With DFT-LDA, we obtain for orthorhombic NiAsTe (Pmn2_1) (remark: without LO-TO splitting) a highest zone-center phonon of 250 cm-1.

With optB88-vdW, we obtain for monoclinic Zn3Al (C2/m) (remark: without LO-TO splitting) a highest zone-center phonon of 286 cm-1.

With PET-OMat-S (machine-learned potential), we obtain for tetragonal W2MoNi (P4/mmm) (remark: without LO-TO splitting) a highest zone-center phonon of 243 cm-1.

With DFT (PBEsol), we obtain for monoclinic Sr4Se2BrCl3 (Cm) (remark: without LO-TO splitting) a highest zone-center phonon of 193 cm-1.

With r2SCAN meta-GGA, we obtain for β-Ga2Se3 (Cc) (remark: without LO-TO splitting) a highest zone-center phonon of 288 cm-1.

Calculations on tetragonal ScGaAlN3 (I4mm) (at 10 GPa) with DFT (PBEsol) (remark: without LO-TO splitting) yield a highest zone-center phonon of 744 cm-1.

Calculations on trigonal GaAlNP (P3m1) with r2SCAN meta-GGA (remark: without LO-TO splitting) yield a highest zone-center phonon of 678 cm-1.

With HSE06 hybrid DFT, we obtain for Ta2Li (P21/m) (remark: without LO-TO splitting) a highest zone-center phonon of 387 cm-1.